DFT results

[HSE06 + transition-state theory with a kT/h prefactor] an O vacancy near the interface of SiO2 on Si0.5Ge0.5(001) strained to Si, 0.9 Å into the Si0.5Ge0.5 from interface 1, total charge 0, reaction: Si-Si + HF → Si-F + H-Si (remark: one path at one site in one model; the reactants have a lower arrangement; not checked against measurements): log₁₀ of the forward reaction rate (s⁻¹) including zero-point energy at 125 °C = 4.0, log₁₀ of the forward reaction rate (s⁻¹) including zero-point energy at 400 °C = 7.9
[r2SCAN+rVV10] polar orthorhombic Hf₀.₅Zr₀.₅O₂ (space group Pca2_1) with 6.25% of the cations replaced by Ba and 12.5% by Nb, fully relaxed Hf₁₃Zr₁₃Nb₄Ba₂O₆₄ supercell, one special quasi-random structure: mass density = 7.863 g/cm³, effective polar phonon frequency = 286 1/cm
[B3LYP-D4/C-PCM] the second intermediate in the aqueous cleavage of the Si-H bond of Si(SiH3)3-H (a cluster model of silicon) by OH⁻, 2 further explicit waters, etchant at 1 mol/L, associative path; at this point: with the bond broken and a new group on the center: Si–H distance to the leaving group = 3.434 Å, silicon–oxygen distance in the new bond = 1.656 Å, bond angle between the newly attached and departing groups = 37 °
[r2SCAN+rVV10 on r2SCAN geometries] an extra Y atom in organosilicate glass (SiCOH) with CH2 as a quarter of its bridges, Fermi level at mid-gap (remark: not checked against measurements; the glass is a bond-switching model): equilibrium charge state = 1 e
[r2SCAN+rVV10] pristine p(2×2)-reconstructed Ge(100) with buckled dimers, C atom (bonded to 2 C and O) of intact adsorbed hexafluoroacetylacetone (enol), surface coverage 0.78 nm⁻²: minimum bond distance r_min(C–C) = 1.34 Å, longest C–C bond length = 1.51 Å, bond distance R(C–O) = 1.35 Å, z coordinate relative to the highest non-hydrogen atom of the slab without adsorbate = 1.9 Å
[r2SCAN] Al₃Ir (P6₃/mmc), unsupported (0001) film with a thickness of 0.39 nm, made, atomic layers: 3, termination: Al on both faces, as-cut spacing to next Al/Ir layer: 1.32 Å (remark: magnetic here, unlike the bulk, perhaps spuriously): optimized spacing between layers 1 and 2, counted from the top surface = 1.268 Å, optimized spacing between layers 2 and 3, counted from the top surface = 1.268 Å
[r2SCAN+rVV10] Ru(0001), with a quarter layer of O in hcp hollows (2×2), band of the rock of CH2 bonded to C and two Ru (one mode per cell) at the reacting site after the step ZnEt2 → ZnEt* + Et*, 1.0 nm² cell (remark: the product may have lower forms): portion of the band attributable to the stated motion = 58 %
[r2SCAN] BP (F-43m), Mn on B's site at the P core of the 30° Shockley partial, Burgers vector 1/6⟨112⟩, line along ⟨110⟩, glide plane (111), core structure: glide set, with its core atoms paired along the line, one defect per 12.8 Å of line (remark: this method missed its lab check in Si): binding energy to the dislocation (positive = attractive) for a mid-gap Fermi level, charge state 0 at the core and -1 in the bulk = 1.93 eV, binding energy to the dislocation in charge state 0 (positive = attractive) = 1.78 eV, binding energy to the dislocation in charge state -1 (positive = attractive) = 1.79 eV
[PBEsol on HSE06 geometries] wurtzite gallium nitride (P6₃mc), Mn_{Ga}–Mg_{Ga} complex, net charge -1, S = 2 spin state, roughly Cs-symmetric: total spin-up minus spin-down population of the Ga atoms = 0.15 electrons, total spin-up minus spin-down population of the Mg atoms = 0.00 electrons, total spin-up minus spin-down population of the Mn atoms = 3.54 electrons, total spin-up minus spin-down population of the N atoms = 0.30 electrons
[r2SCAN on HSE06 geometries] HfZrO₄ (HZO) (Pc), Hᵢ–Ga_{Hf} complex, polar orthorhombic phase, Hf and Zr in alternate (001) planes, charge +1, spin 1/2, about C1 symmetry, nucleus: O with 1 Hf at 2.02 Å, 1 Zr at 2.14 Å and 1 O at 2.27 Å, with the most spin (remark: a lower, rearranged state exists; in a test radical the isotropic part was over 25% off the all-electron value): ¹⁷O Fermi contact term = -73.1 MHz, anisotropic ¹⁷O hyperfine coupling constant b (A∥ = a + 2b) = -85.4 MHz
[RPBE on r2SCAN geometries] CuAl2 (I4/mcm), Bi migration by the vacancy mechanism, on Al's site, paired with a vacancy of Al (remark: not checked against measurements; an upper bound; activation energies built on it missed their lab check): migration energy along [001] = 1.07 eV, in-plane (110) migration barrier, upper bound = 1.14 eV, upper-bound activation energy for migration in three dimensions = 1.22 eV, energy of the highest solute–vacancy exchange transition state above the lowest-energy solute–vacancy pair = 0.81 eV
[PBEsol on HSE06 geometries] rock salt magnesium oxide, V_{O}–Sc_{Mg} complex, charge 0, spin 1/2, about C2v symmetry, nucleus: Mg with 5 O at 2.10 to 2.12 Å, 4.08 Å from the atom with the most spin: e²qQ/h for ²⁵Mg = 1.50 MHz, spin density integrated over the atom's Voronoi cell = -0.010 electrons
[r2SCAN+rVV10] SF₆ on clean In₀.₅Ga₀.₅As(110), adsorbed as the whole molecule, 0.69 per square nanometre (remark: the alloy is an ordered stand-in; at best metastable, as a reacted form is lower in r2SCAN+rVV10): slab deformation energy = 0.00 eV, adsorbate contribution to the deformation energy = 0.01 eV, interaction energy of adsorbate and substrate frozen in their adsorbed geometries = -0.31 eV, adsorption energy contribution from nonlocal vdW correlation = -0.21 eV
[RPBE on rescaled r2SCAN geometries] TiAlN₂ (I4₁/amd), He bound to the Ti vacancy (remark: not checked against measurements; the lone vacancy reconstructs, with one Al atom moved from its own site to a site of Ti): log10 of the vacancy-to-host-atom ratio at which half of the helium is trapped at 100 °C = -51.5, log10 of the vacancy-to-host-atom ratio at which half of the helium is trapped at 400 °C = -28.6, log10 of the vacancy-to-host-atom ratio at which half of the helium is trapped at 800 °C = -18.0
[r2SCAN] ZB Zn₀.₆₇Mg₀.₃₃O containing aluminum dopants on 4.17% of cation sites and compensating cation vacancies at a site fraction of 2.08%, fully relaxed Zn₂₉Mg₁₆Al₂O₄₈ supercell, one special quasi-random structure (remark: not checked against measurements): ΔE vs. wurtzite (B4) = 35.7 meV per formula unit
[r2SCAN on HSE06 geometries] m-zirconium dioxide, Oᵢ–Hf_{Zr} complex, charge -1, spin 1/2, about C1 symmetry, nucleus: O with 1 Hf at 2.05 Å and 2 Zr at 2.07 to 2.12 Å, 4.48 Å from the atom with the most spin (remark: this charge is never the stable one): nuclear quadrupole coupling constant of ¹⁷O = -0.71 MHz, spin density integrated over the atom's Voronoi cell = 0.022 electrons